{"formula": "Y3Pt2ZnIn3", "sg": "P-62m", "xc": "DFT (r2SCAN)", "nearest neighbours (Zn–In) [Å]": 2.76, "nearest neighbours (Pt–In) [Å]": 2.89, "nearest neighbours (Y–Pt) [Å]": 3.01}
{"formula": "triclinic C18H17Cl2NO5", "sg": "P1, no. 1", "xc": "r2SCAN+rVV10", "electron mass (at 14° from b) [m_e]": 1.2, "electron mass (at 18° from the normal to the bc plane) [m_e]": 7.8}